Calculations on GdNi2Sn2 (P4/nmm, No. 129) with r²SCAN yield a resistivity × MFP, worst axis of 17.6 ×10⁻¹⁶ Ω m².
Calculations on CaNi3PdB (P6/mmm, No. 191) with r²SCAN (remark: metallic, and in good metals electrons carry most of the heat) yield a bulk modulus divided by modulus of rigidity of 2.31, a P-wave velocity V_P of 5.70 km s⁻¹, a shear wave velocity of 2.99 km s⁻¹, a Debye-averaged speed of sound of 3.34 km s⁻¹, a θ_D of 423 K and a minimum lattice contribution to the thermal conductivity of 1.2 W/(m K).